r2SCAN+rVV10 predicts that NiTa₄Te₄ (space group Ibam, No. 72) (remark: the magnetic order is undecided) has a net magnetization of 0.00 μB/atom. DFT (r2SCAN) gives YCu3Ga4O12 (space group C2/m) a net magnetization of 0.00 μB/atom.